Calculated properties

monoclinic NbMg4S4O (Cm, monoclinic) was studied in MACE-MPA-0 (machine-learned potential) (remark: doubtful: the cell and its end members may not have kept one structure), where its mixing enthalpy with respect to I4/m Mg4NbO5 and I4/m Mg4NbS5 equals 102.2 meV/atom.
monoclinic NbMg4S3O2 (Cm, monoclinic) was studied in MACE-MPA-0 (machine-learned potential) (remark: doubtful: the cell and its end members may not have kept one structure), where its mixing enthalpy with respect to I4/m Mg4NbO5 and I4/m Mg4NbS5 equals 168.7 meV/atom.